DFT results

With HSEsol, we obtain for the (11-20) hexagonal YZrB4 surface (No. 191) (4.8 Å film) a vacuum work function of 3.64 eV.
Calculations on a neutral O interstitial in YCu7O12 (Im-3) (40-atom cell) with r2SCAN yield a density of states within about 0.4 eV of the Fermi energy of 0.348 states/eV per atom.
With MACE-MPA-0 (machine-learned potential), we obtain for a V(Ta)^0 center in orthorhombic ordered TaW2.5Mo0.5 (No. 55) (32-atom cell, from the pure elements) a formation energy of 4.32 eV.
Calculations on the (10-10) trigonal Ti2NbRu6Al3 surface (No. 164) (11.1 Å film) with r2SCAN+SOC yield a surface energy γ of 2.79 J/m^2.
With PBEsol, we obtain for monoclinic Ti2Mn3Te4 (No. 8) (remark: doubtful) a density ρ of 7.174 g/cc, a mean distance to the closest neighbouring atom of 2.680 Å, a lattice parameter a of 13.77 Å, a lattice parameter b of 3.718 Å, a c of 9.365 Å and a ∠(a, c) of the conventional cell of 131.9 deg.
Calculations on the (010) surface of ZrMnP (Pnma) (5.4 Å film) with PET-OMat-S (machine-learned potential) yield a surface energy γ of 2.10 J/m^2.
Calculations on a V(Ge)^0 center (site 2 of 4) in monoclinic Ge4Si11C (No. 8) (32-atom cell) with r2SCAN yield a mean outward relaxation of the nearest neighbours around the defect of -0.402 Å and a maximum host-atom displacement Δr_max of 1.132 Å.
With TASK, we obtain for an Au(Zn) center in cubic ordered Mg0.5Zn0.5TlF3 (No. 225) (1 in 4) a total magnetic moment per cell of 0.982 Bohr magnetons and a largest on-site spin moment of 0.699 Bohr magnetons.
Calculations on a Cu(Sn) center in tetragonal Mg3SnSe4 (No. 121) (1 in 5) with MS-B86bl (remark: doubtful: it includes the strain energy of another functional's geometry) yield a substitutional energy of 0.18 eV.
With HSE06, we obtain for an Ag(Pt) center in tetragonal CrPtPd6 (No. 123) (1 in 4) (remark: doubtful) a total magnetic moment per cell of 8.456 Bohr magnetons.
Calculations on a Br(O) center (site 2 of 3) in Ruddlesden–Popper Sr3V2O7 (No. 139) (1 in 28) with HSE06 (remark: doubtful: the cells may be in different spin or electronic states, so their differences needn't come from the stated change) yield a substitutional energy of -2.67 eV.
With PBEsol, we obtain for trigonal KLiHgF6 (No. 149) a lowest optical phonon frequency at Γ (imaginary shown as negative) of -94.51 cm^-1.
With TM, we obtain for In5AlAs3Sb3 (Amm2) a density of states within about 0.4 eV of the Fermi energy of 0.347 states/eV per atom.
With r2SCAN+rVV10, we obtain for a Sb(S) center (3-fold site) in monoclinic Cs2PbZn2S4 (No. 12) (1 in 12) (remark: doubtful: it includes the strain energy of another functional's geometry) a substitutional energy of 2.81 eV.
Calculations on Fe substituting for Ga in SC16 GaAs (Pa-3) (1 in 16) with mBJ yield a calculated gap between the highest occupied and lowest unoccupied levels of 0.000 eV.
With PBEsol, we obtain for a Ge(Sn) center in monoclinic Au7AgIn2Sn2 (No. 12) (1 in 4) a substitutional energy of 0.58 eV.
With HSE06, we obtain for the (010) monoclinic Ag2PbBr4 surface (No. 12) (11.2 Å film) a calculated smallest valence-to-conduction band gap at the same k-point of 2.943 eV.
With LDA, we obtain for the (100) tetragonal ordered SnS0.2Se0.8 surface (No. 139) (8.4 Å film) (remark: doubtful: it includes the strain energy of another functional's geometry) a surface energy γ of 0.38 J/m^2.
With HSE12s, we obtain for the (110) tetragonal TaMo8 surface (No. 139) (13.3 Å film) a vacuum work function of 4.54 eV.
With HSE06, we obtain for Ta substituting for Ti in TiMnPtAl (F-43m) (1 in 8) a calculated largest gap near EF of 1.026 eV and a calculated gap between the highest occupied and lowest unoccupied levels of 0.000 eV.
With r2SCAN, we obtain for vanadium at the Mn position in cubic EuCu3Mn4O12 (No. 204) (1 in 8) (remark: not the ground state; doubtful: the cells may be in different spin or electronic states, so their differences needn't come from the stated change) a density of states within about 0.4 eV of the Fermi energy of 0.285 states/eV per atom, a spin polarization around the Fermi energy of 27.10 % and a total magnetic moment per cell of 38.83 Bohr magnetons.
Calculations on orthorhombic YNiIn2 (No. 63) with r2SCAN+rVV10 yield a density of states within about 0.4 eV of the Fermi energy of 0.436 states/eV per atom.
With HSE06, we obtain for orthorhombic Ga2BN2As (No. 44) a calculated energy gap of 1.57 eV.
Calculations on a Pt(Rh) center in trigonal SrRh2O6 (No. 162) (1 in 6) with MS-B86bl yield a density of states within about 0.4 eV of the Fermi energy of 0.602 states/eV per atom, a spin polarization around the Fermi energy of -3.84 %, a total magnetic moment per cell of 7.016 Bohr magnetons and a largest on-site spin moment of 0.681 Bohr magnetons.